We ran PET-OMat-S (machine-learned potential) on NbMoHfTiO8 (P2) and found that its transverse acoustic velocity vT in polycrystalline form is 2.689 km s⁻¹ and its Debye characteristic temperature from elastic data is 380.3 K.
When Ga2AlIn3As3Sb3 (P31m) is calculated with DFT-r2SCAN, the transverse acoustic velocity vT in polycrystalline form is 2.400 km s⁻¹ and the Debye characteristic temperature from elastic data is 259.5 K.
When SnRbKI6 (Pc) is calculated with MACE-MPA-0 (machine-learned potential), the transverse acoustic velocity vT in polycrystalline form is 0.724 km s⁻¹ and the Debye characteristic temperature from elastic data is 68.11 K.
We ran DFT-r2SCAN on ZnHgSe2 (Cm) and found that its transverse acoustic velocity vT in polycrystalline form is 1.688 km s⁻¹ and its Debye characteristic temperature from elastic data is 190.7 K.
When Pd4K5Rb3S4Se4 (P1) is calculated with MACE-MPA-0+D3(BJ) (machine-learned potential), the transverse acoustic velocity vT in polycrystalline form is 1.882 km s⁻¹ and the Debye characteristic temperature from elastic data is 211.6 K.
We ran SevenNet-l3i5 (machine-learned potential) on GaAl3Mg2O8 (R-3m) and found that its transverse acoustic velocity vT in polycrystalline form is 4.766 km s⁻¹ and its Debye characteristic temperature from elastic data is 734.3 K.
When PdNiCo6Fe (Cm) is calculated with EAM (force field), the transverse acoustic velocity vT in polycrystalline form is 2.443 km s⁻¹ and the Debye characteristic temperature from elastic data is 360.7 K.
When WMnAl2O8 (Cmmm) is calculated with DFT-PBEsol, the transverse acoustic velocity vT in polycrystalline form is 4.480 km s⁻¹ and the Debye characteristic temperature from elastic data is 697.7 K.
When Al4Te3SSe2 (Cm) is calculated with PET-MAD-S 1.6 (machine-learned potential), the transverse acoustic velocity vT in polycrystalline form is 1.670 km s⁻¹ and the Debye characteristic temperature from elastic data is 175.4 K.
We ran MACE-MPA-0 (machine-learned potential) on Al3AgNiCo (I4/mmm) and found that its transverse acoustic velocity vT in polycrystalline form is 2.841 km s⁻¹ and its Debye characteristic temperature from elastic data is 400.8 K.
When Sn8Pd5Ni (P1) is calculated with MACE-MPA-0 (machine-learned potential), the transverse acoustic velocity vT in polycrystalline form is 1.842 km s⁻¹ and the Debye characteristic temperature from elastic data is 224.2 K.
We ran PET-OMat-S+D3(BJ) (machine-learned potential) on Rb2TiBr2Cl4 (I4/mmm) and found that its transverse acoustic velocity vT in polycrystalline form is 1.480 km s⁻¹ and its Debye characteristic temperature from elastic data is 160.1 K.
When TiZr5N (Cm) is calculated with PET-OMat-S (machine-learned potential), the transverse acoustic velocity vT in polycrystalline form is 2.690 km s⁻¹ and the Debye characteristic temperature from elastic data is 331.2 K.
We ran DFT-PBEsol on Ga3AlSi2O10 (Cm) and found that its transverse acoustic velocity vT in polycrystalline form is 4.388 km s⁻¹ and its Debye characteristic temperature from elastic data is 681.0 K.
When Mo4WNb2Ta (P2/m) is calculated with DFT-r2SCAN, the transverse acoustic velocity vT in polycrystalline form is 2.856 km s⁻¹ and the Debye characteristic temperature from elastic data is 374.9 K.
We ran DFT-PBEsol on Al4Pt5PdCa2 (Cmmm) and found that its transverse acoustic velocity vT in polycrystalline form is 2.734 km s⁻¹ and its Debye characteristic temperature from elastic data is 349.7 K.